| Formula | Space group | System | Method | Remark | Result |
|---|---|---|---|---|---|
| Si dangling bond (backed by two C and one N) with added NH2 near the interface of nitrided SiO2 on 4H-SiC(11-20) | - | 0.7 Å into the 4H-SiC from interface 1 | HISS | one site in one model; the site was built around H, so may be tight; a lower structure may be missing; its depth differs with its charge; not checked against measurements | passivation reaction energy (negative if exothermic) exchanging atoms with N2 molecules and H2 molecules (Fermi level at mid-gap of 4H-SiC) -3.25 eV; passivation reaction energy (negative if exothermic) from NH3, releasing 1/2 H2, Fermi level at mid-gap of 4H-SiC -2.03 eV |
| the reaction SiF4* → SiF3* + F* on Ir(100) | - | - | RPBE//rev-vdW-DF2 | the reactant is unbound in this method, so this means little | reaction barrier measured from the adsorbed reactant 1.23 eV |
| reaction Rh(acac)(cod)* → Rh(CH3C(O)CHC(CH2)O)(cod)* + H* on Rh(211) precovered with 11.2 B per nm² | - | 1.78 nm² cell, acac: acetylacetonate, cod: 1,5-cyclooctadiene | harmonic transition-state theory on rev-vdW-DF2 | this method missed its lab check on clean surfaces' barriers; the surface itself rearranges; may be too fast, as any rise to the separated fragments isn't counted | log10 of the forward rate coefficient in s⁻¹ at 200 °C 8.3; log10 of the forward rate coefficient in s⁻¹ at 300 °C 9.0; log10 of the forward rate coefficient in s⁻¹ at 400 °C 9.6; common logarithm of the reaction probability per molecule striking the surface from the gas at 300 °C 0.0 |
| amorphous gallium zinc oxide with an atomic Ga:Zn ratio of 5:1 | - | O atom (bonded to 3 Ga at 1.82 to 1.95 Å), defect-free quenched configuration #7 | r²SCAN with semicore states | such values missed their lab check; a learned potential made the glass | ¹⁷O QCC (C_Q) 4.55 MHz |
| 3C-silicon carbide | - | ruthenium on the silicon site, total magnetic moment 1 μB for q = +1 and 0 μB for q = 0 | r2SCAN | such barriers missed their lab check, and real ones can be far lower | classical e⁻ capture barrier (CCD curve crossing, q_initial = +1) 1.07 eV; Marcus barrier height for electron trapping at the defect with charge +1 1.09 eV; hole capture barrier Eb (classical, CCD, initial charge state q = 0) 0.15 eV; Marcus hole-capture barrier, q = 0 0.14 eV |
| gallium nitride | - | germanium on the gallium site complexed with a native nitrogen interstitial, most favourable atomic arrangement for each defect charge | HSE06 | not checked against measurements | charge-state +1 relaxation volume, Fermi level pinned to the valence band edge 11.4 Å3; trace of the relaxation volume tensor for q = +1, EF at the CBM 17.5 Å3; linear strain dependence of the formation energy under in-plane biaxial tension on (001), defect charge +1, Fermi level pinned at the valence band edge -229 meV/%; strain sensitivity of the defect formation energy under [100] uniaxial tensile stress, signed minimum over orientations (q = +1, Fermi level at VBM) -135 meV/%; strain coefficient of the formation energy (tension positive) for uniaxial loading along [100] with free lateral relaxation, most positive over orientations, charge +1, Fermi level at EV -21 meV/% |
| surface-hydroxylated m-HfO2(-111) (2.3 OH_t and 2.3 OH_br per nm²) | - | surface Hf atom (bonded to 6 O, and to O of the adsorbate; 1.9 Å below the adsorbate-free surface's top heavy atom; one of 4 alike) beside intact adsorbed Cr(CO)6, adsorption density 0.76 nm⁻² | HSE06 ΔSCF on r²SCAN+rVV10 geometries | its lab check passed, but had no case like this; a bond of the surface opens; less sure, as electrons probably drifted into a level that the hole pulls down; less sure for a transition metal in a compound | EB(Hf 4f7/2) − EB(substrate Hf 4f7/2) 0.10 eV |
| amorphous indium gallium oxide with an atomic In:Ga ratio of 1:2 | - | Ga atom (bonded to 5 O at 1.85 to 2.06 Å) (the higher in coupling of 2 such), defect-free quenched configuration #5 | r²SCAN with semicore states | such values missed their lab check; a learned potential made the glass | C_Q(⁷¹Ga) 11.9 MHz |
| beta-Si3N4 | P63/m | B on Si's site next to C on N's site, on the N site with 3 Si neighbours at a mean 1.73 Å, net spin 0 μB at charge 0 and 1 μB at charge -1 | DD-r²SCAN | from an extrapolated curve; such barriers missed their lab check, and real ones can be far lower | classical e⁻ capture barrier (CCD curve crossing, q_initial = 0) 0.17 eV |
| FE PbZr0.5Ti0.5O3 (tetragonal, P4mm, (001) orientation) between the Co-terminated faces of two CoAl(001) electrodes shorted together | - | 16 cation planes thick, ending in (Zr,Ti)O2 below and PbO above, ordered alloy, CsCl-type CoAl strained to fit the film, abrupt single-domain model, polarized toward the top interface | LDA on r²SCAN+rVV10 geometries | the same calculation in HSE06 missed its lab check; sensitive to spin; a band edge may be pinned at the Fermi level | n-type Schottky barrier with polarisation pointing away from the interface 1.09 eV; EC − EF at the interface that the polarisation points towards 0.26 eV; p-type Schottky barrier with polarisation pointing away from the interface 1.26 eV; φBp at the interface where P points from the film into the electrode 2.09 eV |
| Ruddlesden-Popper-type Ca4Zr3O10 | - | (001)-oriented single-domain P21/c film, misfit strain um = -2%, parent RP axes ordered a ≤ b, 0 K, fixed-strain boundary conditions | r²SCAN+rVV10 with PBEsol's Born charges and ε∞ | not checked against measurements; the Ruddlesden-Popper cell can't hold tilts that may lower it | avg. static dielectric constant κ 28.4; static dielectric constant εs normal to the film plane 33.7; static relative permittivity along the a axis 25.8; total (electronic + ionic) dielectric constant along b 25.8; c-axis static dielectric constant 33.7 |
| amorphous multicomponent oxide with In, Ga and Zn cations in a mole ratio of 2:1:2 | - | O atom (bonded to 1 In and 3 Zn; 3.28 Å from the defect) at an O vacancy (charge 0; the missing O was bonded to 1 In, 1 Ga and 1 Zn; nearest metals Ga at 1.7 Å, Zn at 1.8 Å, Zn at 2.6 Å, In at 2.9 Å and Ga at 3.7 Å) | LAK on r²SCAN geometries | such values missed their lab check; a learned potential made the glass | ¹⁷O QCC (C_Q) -2.60 MHz |